Ag2 Au7 Zn2 (P-1) by DFT-r2SCAN → nearest-neighbour Au–Zn distance 2.65 Å, nearest-neighbour Ag–Zn distance 2.68 Å, nearest-neighbour Ag–Au distance 2.79 Å
Br4 Cl3 Cs8 H1 (R-3m) by r2SCAN+rVV10 → nearest-neighbour Cs–H distance 3.37 Å, nearest-neighbour Cs–Cl distance 3.45 Å, nearest-neighbour Cs–Br distance 3.57 Å
Y4SnAsTe2 (P2/m) by r2SCAN+rVV10 → nearest-neighbour Y–As distance 2.92 Å, nearest-neighbour Y–Sn distance 2.98 Å, nearest-neighbour Y–Te distance 3.10 Å
CaSeF6 (R-3) by DFT-r2SCAN → nearest-neighbour Se–F distance 1.94 Å, nearest-neighbour Ca–F distance 2.26 Å
BaMn2As2 (I4/mmm) by DFT-r2SCAN → nearest-neighbour Mn–As distance 2.55 Å, nearest-neighbour Ba–As distance 3.50 Å
Ag2 Pd6 Pt1 (C2/m) by DFT-r2SCAN → first-neighbor distance r(Pd–Pd) 2.76 Å, nearest-neighbour Pd–Pt distance 2.76 Å, first-neighbor distance r(Ag–Ag) 2.79 Å
K2CuP2O7 (P-421m) by r2SCAN+U → nearest-neighbour P–O distance 1.49 Å, nearest-neighbour Cu–O distance 1.93 Å, nearest-neighbour K–O distance 2.68 Å
Al2 Ir2 Sr1 (I4/mmm) by DFT-r2SCAN → nearest-neighbour Ir–Al distance 2.54 Å, nearest-neighbour Sr–Ir distance 3.23 Å
C1 La1 Si2 V2 (P4/mmm) by DFT-r2SCAN → nearest-neighbour V–C distance 2.05 Å, first-neighbor distance r(Si–Si) 2.50 Å, nearest-neighbour La–C distance 2.79 Å
Si2 Sn1 Y2 (P4/mbm) by DFT-r2SCAN → first-neighbor distance r(Si–Si) 2.36 Å, nearest-neighbour Sn–Si distance 2.94 Å, nearest-neighbour Y–Si distance 2.98 Å
LuAl3(BO3)4 (R32) by DFT-r2SCAN → nearest-neighbour B–O distance 1.37 Å, nearest-neighbour Al–O distance 1.87 Å, nearest-neighbour Lu–O distance 2.29 Å
Ag2 Cr3 S8 Ta1 (P1) by DFT-r2SCAN → nearest-neighbour Ta–S distance 2.33 Å, nearest-neighbour Ag–S distance 2.35 Å, nearest-neighbour Cr–S distance 2.37 Å
Ga3 In2 (R-3m) by DFT-r2SCAN → first-neighbor distance r(Ga–Ga) 2.69 Å, nearest-neighbour In–Ga distance 2.92 Å
Mg1 Mn10 N8 (C2/m) by DFT-r2SCAN → nearest-neighbour Mn–N distance 1.97 Å, nearest-neighbour Mg–N distance 2.12 Å
Co1 Pd2 Sc4 Zn1 (R-3m) by DFT-r2SCAN → nearest-neighbour Sc–Co distance 2.75 Å, nearest-neighbour Sc–Pd distance 2.79 Å, nearest-neighbour Sc–Zn distance 2.86 Å
Ho2 S6 Sm1 Tl3 (C2/m) by r2SCAN+rVV10 → nearest-neighbour Ho–S distance 2.73 Å, nearest-neighbour Sm–S distance 2.79 Å, nearest-neighbour Tl–S distance 3.18 Å
La1 Ni4 Pd1 (Cmmm) by DFT-r2SCAN → first-neighbor distance r(Ni–Ni) 2.41 Å, nearest-neighbour Ni–Pd distance 2.60 Å, nearest-neighbour La–Ni distance 2.86 Å
SnTe2 (I-42d) by r2SCAN+rVV10 → nearest-neighbour Sn–Te distance 2.77 Å
Fe1 Ga4 Rh3 (P4/mmm) by DFT-r2SCAN → nearest-neighbour Fe–Ga distance 2.57 Å, nearest-neighbour Rh–Ga distance 2.58 Å
TaCo3B2 (P6/mmm) by DFT-r2SCAN → nearest-neighbour Co–B distance 2.02 Å, nearest-neighbour Ta–B distance 2.75 Å
SrLaNiTaO6 (Cm) by r2SCAN+U → nearest-neighbour Ta–O distance 1.92 Å, nearest-neighbour Ni–O distance 2.00 Å, nearest-neighbour La–O distance 2.27 Å, nearest-neighbour Sr–O distance 2.41 Å
L12 NiPd$_3$ by DFT-r2SCAN → nearest-neighbour Ni–Pd distance 2.71 Å
Al3 Nb3 Ti2 (Pmmm) by DFT-r2SCAN → first-neighbor distance r(Al–Al) 2.82 Å, nearest-neighbour Nb–Al distance 2.82 Å, nearest-neighbour Ti–Al distance 2.82 Å, nearest-neighbour Ti–Nb distance 2.82 Å
Ca1 P5 (P2$_1$/m) by DFT-r2SCAN → first-neighbor distance r(P–P) 2.13 Å, nearest-neighbour Ca–P distance 2.92 Å
Ag1 Br12 La7 (R-3) by r2SCAN+rVV10 → nearest-neighbour La–Br distance 3.03 Å, nearest-neighbour Ag–La distance 3.04 Å
H2 O3 Se1 (P2$_1$2$_1$2$_1$) by r2SCAN+rVV10 → nearest-neighbour H–O distance 0.99 Å, nearest-neighbour Se–O distance 1.66 Å
Al3 O7 P1 (R3m) by DFT-r2SCAN → nearest-neighbour P–O distance 1.51 Å, nearest-neighbour Al–O distance 1.78 Å
H2 I6 Pt1 (C2/c) by r2SCAN+rVV10 → nearest-neighbour H–I distance 1.64 Å, nearest-neighbour Pt–I distance 2.67 Å
Br6 Cu1 Pu1 (C2/m) by r2SCAN+rVV10 → nearest-neighbour Cu–Br distance 2.46 Å, nearest-neighbour Pu–Br distance 2.69 Å
CuIn2F8 (C2/m) by DFT-r2SCAN → nearest-neighbour Cu–F distance 1.84 Å, nearest-neighbour In–F distance 2.06 Å
Cs1 H1 Na1 P1 (P3m1) by r2SCAN+rVV10 → nearest-neighbour P–H distance 1.44 Å, nearest-neighbour Na–P distance 2.93 Å, nearest-neighbour Cs–H distance 3.09 Å
Y6Sb3As2Se (C2/m) by r2SCAN+rVV10 → nearest-neighbour Y–As distance 2.90 Å, nearest-neighbour Y–Se distance 2.97 Å, nearest-neighbour Y–Sb distance 3.02 Å